Compound; Space group; System; Method; Volume [Å³/atom]
SnRhTe; P21/c; under biaxial strain of +1.5% in the (010) plane; DFT (r2SCAN); 23.1
La2RbCsO4; P-6m2; -1% strain applied along the [1-100] axis; DFT-PBEsol; 19.8
HgLiCsTe2; I-4m2; -; AM05; 33.3
Ni2Sr3O5; Immm; -; MACE-MPA-0 (machine-learned potential); 14.5
TaIrGe; P-43m; -; PET-MAD-S 1.6 (machine-learned potential); 18.9
Al3Cu3Ir2; P3m1; under biaxial strain of +1.5% in the (0001) plane; PET-OMAD-S (machine-learned potential); 14.4
BiSnCu8Ba4As6; I-42m; -; DFT-PBEsol; 20.4
Hg2SeTe; P-4m2; P-4m2-ordered, unlike-pair fraction 33%; DFT-PBEsol; 31.8
Y3GaO6; Cmc21; at 2.5 GPa; DFT-PBEsol; 12.8
Na3ReO4; Imm2; -; DFT-PBEsol; 15.7
Ni2YP2; Fddd; -; hybrid DFT (HSE06); 14.7
PdCuBa4Si6; Fmm2; -; hybrid DFT (HSE06); 25.5